Calculated properties

Formula; Symmetry; Theory; Remark; Energy relative to the composition-weighted average of Sn3ZnO4 and Ge3ZnO4 in their Pmm2 forms [meV atom⁻¹]
SnGe2ZnO4; Pmm2; SevenNet-0 (machine-learned potential); doubtful: it includes the strain energy of another functional's geometry; 34.01